First-principles data

initially adsorbate-free Mo(110) slab with Cl added at an areal density of 4.8 nm⁻², recoil ejection of Mo from the surface, kick along the outward normal to the Mo atom, which has 10 Mo-Mo and 2 Mo-Cl bonds to the surface and lies 1.82 Å below the highest atom, 0.84 nm² cell at 0 K | r2SCAN | average Mo-Mo bond length to the surface before the kick: 2.92 Å | mean molybdenum-chlorine bond length to the surface before the kick: 2.63 Å | Bader partial charge on the recoil molybdenum atom before it is kicked: 0.25 e | average net atomic charge (Bader) per Cl atom bonded to it before the recoil is applied: -0.60 e | average net atomic charge (Bader) per Mo atom bonded to it before the recoil is applied: 0.11 e